Formula, Space group, Functional, Result
Ag1 Ni2 Sn1, Fm3̄m, vdW-DF-cx, elastic constant C44 86.56 GPa; Poisson's ratio (Hill average) 0.388
AuAgLi2, Fm-3m, PBEsol, elastic constant C44 42.02 GPa; Poisson's ratio (Hill average) 0.380
C2 Mo1 Ta1 W1, R3m, PET-MAD-S 1.6 (machine-learned potential), elastic constant C44 152.0 GPa; Poisson's ratio (Hill average) 0.295; longitudinal speed of sound in a polycrystal 5.717 km/s; transverse speed of sound in a polycrystal 3.082 km/s; elastic Debye temperature 447.3 K
TiPtAl2, P3m1, PBEsol, elastic constant C44 53.56 GPa; Poisson's ratio (Hill average) 0.324; longitudinal speed of sound in a polycrystal 5.071 km/s; transverse speed of sound in a polycrystal 2.585 km/s; elastic Debye temperature 345.9 K